DFT results

* Cs$_2$BaPbCl$_6$ in P4/mmm, under 2 GPa pressure: PBE computed electronic band gap 2.67 eV
* In$_4$Se$_3$S in P3m1, under biaxial strain of +2% in the (0001) plane, other dimensions fixed: PBE0@PBE computed electronic band gap 1.34 eV